DFT results

Within rVV10, a sheet of VTe2H in R3m (3 layers) is found to have a VBM depth below vacuum of 5.01 eV.
tetragonal MgCu2GeSe4(100) in I-42m, no. 121 (5.7 Å slab) was studied in r2SCAN+D3(BJ), where its VBM depth below vacuum equals 5.54 eV.
The (100) surface of RbCuO2 in C2/c (9.6 Å film) was studied in HSE06 hybrid DFT, where its VBM depth below vacuum equals 6.27 eV.
monoclinic InAl2P3(010) in Cc, no. 9 (11.9 Å slab) was studied in HISS, where its VBM depth below vacuum equals 6.29 eV.
Within r2SCAN meta-GGA, trigonal Fr2ThI6(10-10) in P-3m1, no. 164 (14.5 Å slab) is found to have a VBM depth below vacuum of 5.83 eV.
Within HSE06 hybrid DFT, rhombohedral NaLaSe2(11-20) in R-3m, no. 166 (13.0 Å slab) is found to have a VBM depth below vacuum of 5.08 eV.
tetragonal Ag2InBS4(100) in I-4, no. 82 (13.9 Å slab) was studied in r2SCAN+D4, where its VBM depth below vacuum equals 5.20 eV.
monoclinic Ag2SiSe3(010) in P21/c, no. 14 (3.4 Å slab) was studied in r2SCAN meta-GGA, where its VBM depth below vacuum equals 5.61 eV.